Calculated properties

| crystal | space group | case | method | remark | γ_surf [J/m²] |
|---|---|---|---|---|---|
| Pd5AgSn3 | P6_3/mcm, no. 193 | (10-10)-oriented surface, thickness t = 13.7 Å | HSE12s | doubtful: it includes the strain energy of another functional's geometry | 1.03 |
| Sc5Bi4Se | I4/mmm, no. 139 | (110)-oriented surface, thickness t = 11.7 Å | vdW-DF2 | doubtful: it includes the strain energy of another functional's geometry | 0.32 |